HSE06 predicts that B on Y's site in YAG (Y3Al5O12) in Ia-3d (remark: a charge may not be stable; a further charge may be stable) has a highest stable charge q of 1 e.
DD-RSH-CAM gives a Mn interstitial defect in cubic BAs in F4̄3m (remark: a lower state may be missing; this method missed its lab check) a highest stable charge q of 2 e and a lowest charge state that is stable of 0.00 e.
HSE06 predicts that an Au interstitial defect in rhombohedral Pb₂ZrTiO₆ in R3m (remark: a lower state may be missing; a further charge may be stable; this method missed its lab check) has a highest stable charge q of 5 e and a lowest charge state that is stable of -1 e.
HSE06 gives In-site Rh in cubic InAl₃P₄ in P4̄3m (alloy with ordered site occupancies) (remark: a charge may not be stable) a highest stable charge q of 2 e and a lowest charge state that is stable of -2 e.
r²SCAN+rVV10 with HSE06 band edges gives Te-site Ge in cubic Mg₃CdTe₄ in P4̄3m (alloy with ordered site occupancies) (remark: a further charge may be stable; a charge may not be stable) a highest stable charge q of 4 e.
HSE06 gives a Si interstitial defect in tetragonal MgZnSe₂ in P4̄m2 (alloy with ordered site occupancies) (remark: a lower state may be missing; the guest may have taken a host atom's site; a further charge may be stable; this method missed its lab check) a highest stable charge q of 4 e.
DD-RSH-CAM gives Mo on Al's site in luzonite Ga3AlAs4 in P-43m (an ordered alloy) a highest stable charge q of 1 e and a lowest charge state that is stable of -1 e.
r²SCAN with HSE06 band edges predicts that an Ag interstitial defect in B-Nb₂O₅ in C2/c (remark: a further charge may be stable; a lower state may be missing) has a highest stable charge q of 5 e and a lowest charge state that is stable of 0.00 e.
HSE06 predicts that a Mg interstitial defect in rhombohedral Bi₂Se₃ in R3̄m (remark: a further charge may be stable; a lower state may be missing; this method missed its lab check) has a highest stable charge q of 2 e and a lowest charge state that is stable of 0.00 e.
HSE06 gives S-site Te in zinc-blende CdS (remark: a charge may not be stable; a further charge may be stable) a highest stable charge q of 2 e and a lowest charge state that is stable of 0.00 e.
HSE06 predicts that a Pd interstitial defect in cubic Zn₄SeS₃ in P4̄3m (alloy with ordered site occupancies) (remark: a lower state may be missing; a charge may not be stable; this method missed its lab check) has a highest stable charge q of 2 e.
r²SCAN+rVV10 with HSE06 band edges gives Al-site Hf in tetragonal Al₂SbAs in P4̄m2 (alloy with ordered site occupancies) (remark: a further charge may be stable; this method missed its lab check) a highest stable charge q of 1 e and a lowest charge state that is stable of 0.00 e.